Calculated properties

gaseous ZrClBr3, name: tribromochlorozirconium; PBE0-D3(BJ)//ωB97X-D3(BJ) (remark: not checked against measurements); adiabatic ionization energy (AIE): 10.26 eV; vertical electron affinity (VEA): 1.30 eV; adiabatic electron affinity (EA_a): 1.73 eV; vertical detachment energy (VDE) of the anion: 2.20 eV
gaseous W(iPr)F4, name: tetrafluoro(isopropyl)tungsten; ωB97M-V//ωB97X-D3(BJ) (remark: not checked against measurements); adiabatic ionization energy (AIE): 8.11 eV
gaseous NClBr2, name: dibromochloroamine; ωB97M-V//ωB97X-D3(BJ) (remark: not checked against measurements); adiabatic ionization energy (AIE): 9.15 eV; vertical electron affinity (VEA): 1.38 eV; adiabatic electron affinity (EA_a): 2.46 eV
gaseous VMe, name: methylvanadium; r²SCAN-D4//ωB97X-D3(BJ) (remark: not checked against measurements; a structure keeps a stray imaginary mode); adiabatic ionization energy (AIE): 6.96 eV
gaseous CH2NMe2, name: dimethylaminomethyl radical; ωB97M-V//ωB97X-D3(BJ); adiabatic ionization energy (AIE): 5.52 eV
gaseous IrI2, name: iridium diiodide; PBE0-D3(BJ)//ωB97X-D3(BJ) (remark: not checked against measurements; a ground state's spin is unsure); adiabatic ionization energy (AIE): 8.96 eV
gaseous Ir(NMe2)2, name: bis(dimethylamido)iridium; r²SCAN-D4//ωB97X-D3(BJ) (remark: not checked against measurements; a ground state's spin is unsure); adiabatic ionization energy (AIE): 6.93 eV
gaseous CoF2Cl, name: chlorodifluorocobalt; ωB97M-V//ωB97X-D3(BJ) (remark: not checked against measurements; a ground state's spin is unsure); adiabatic ionization energy (AIE): 11.90 eV